Calculated properties

| Compound | Symmetry | Method | Calculated density [g/cc] | Energy above the convex hull of competing phases [meV/atom] | Cohesive energy [eV atom⁻¹] | N(EF) [per eV per atom] |
|---|---|---|---|---|---|---|
| ScCo2Pt | Pm | DFT (r2SCAN) | 10.45 | 102 | 5.35 | 0.61 |
| molybdenum nickel zinc phosphide MoNi2ZnP3 | Pm | r²SCAN+rVV10 | 6.56 | 63 | 4.49 | 0.28 |